Calculated properties

## Mg2TiGa (space group P4/mmm, No. 123), point defect Xe_i⁰, supercell size: 32 atoms
DFT-r2SCAN results
density of states within about 0.4 eV of the Fermi level: 0.552 states/eV per atom

## (100) La3Al2Sn2 surface (space group Immm, No. 71), d_slab = 11.0 Å
r²SCAN+SOC results
density of states within about 0.2 eV of the Fermi level: 0.869 states/eV per atom

## (100) AgCuS surface (space group Pnma, No. 62), d_slab = 4.0 Å
BLYP+D3 results
ionization energy: 3.0 eV

## UPAs (space group P4/nmm, No. 129)
MVS results
density of states within about 0.2 eV of the Fermi level: 0.461 states/eV per atom
spin polarisation near the Fermi level: 41.12 %
largest spin moment on one atom: 1.923 μB